Simulation summary

MnFeCo (I4mm), shear strain of +2.25% between the [100] and [001] directions by GGA-PBE (remark: doubtful) => mean NN distance 2.453 Å, min. Fe–1NN distance 2.464 Å, distance from iron to the furthest atom in its first coordination sphere 2.532 Å
Sc6InN7 (Immm) by AM05 => theoretical lowest direct band-gap energy E_dir 0.428 eV
Ta5W5N12 (P321) by MACE-MPA-0 (machine-learned potential) => volume 11 Å³ per atom
Hf2Ti2N3 (R3m) by GGA-PBEsol => formation energy -1.7 eV/atom